Computed values

formula, symmetry, case, theory, remark, result
zinc-blende AlP, F-43m, "O on P's site, charge -1, O relaxed off the site", DFT-PBEsol, -, minimum principal value of the onsite force-constant tensor Φii of the oxygen atom 3.5 eV/Å²; O self-force constant in the principal direction of intermediate stiffness 8.4 eV/Å²; on-site IFC of O (stiffest axis) 17.4 eV/Å²
zinc-blende GaAs, F-43m, "interstitial O, charge -2", DFT-PBEsol, -, direction-independent on-site spring constant k of oxygen 8.9 eV/Å²
wurtzite GaN, P63mc, "O on N's site, charge +1", DFT-PBEsol, -, minimum principal value of the onsite force-constant tensor Φii of the oxygen atom 10.3 eV/Å²; O self-force constant in the principal direction of intermediate stiffness 10.5 eV/Å²; on-site IFC of O (stiffest axis) 10.5 eV/Å²
wurtzite AlN, P63mc, "O on N's site, charge -1, O relaxed off the site", DFT-r2SCAN, -, minimum principal value of the onsite force-constant tensor Φii of the oxygen atom 6.6 eV/Å²; O self-force constant in the principal direction of intermediate stiffness 18.5 eV/Å²; on-site IFC of O (stiffest axis) 29.9 eV/Å²
c-BN, -, "oxygen interstitial (O_i), charge state -2", DFT-PBEsol, -, direction-independent on-site spring constant k of oxygen 43.9 eV/Å²
zinc blende AlAs, F-43m, "substitutional oxygen on the arsenic site (OAs), charge state +1, O relaxed off-center", DFT-r2SCAN, -, minimum principal value of the onsite force-constant tensor Φii of the oxygen atom 5.7 eV/Å²; O self-force constant in the principal direction of intermediate stiffness 10.5 eV/Å²; on-site IFC of O (stiffest axis) 10.5 eV/Å²
C, Fd-3m, "O on C's site, charge -2", DFT-HSE06, "from a small supercell, whose images affect the defect strongly", minimum principal value of the onsite force-constant tensor Φii of the oxygen atom 11.0 eV/Å²; O self-force constant in the principal direction of intermediate stiffness 30.8 eV/Å²; on-site IFC of O (stiffest axis) 61.0 eV/Å²
GaInZnO4, R3m, "ordered structural model, O site with 1 Ga and 3 Zn nearest neighbors", DFT-r2SCAN, -, minimum principal value of the onsite force-constant tensor Φii of the oxygen atom 13.1 eV/Å²; O self-force constant in the principal direction of intermediate stiffness 13.1 eV/Å²; on-site IFC of O (stiffest axis) 13.5 eV/Å²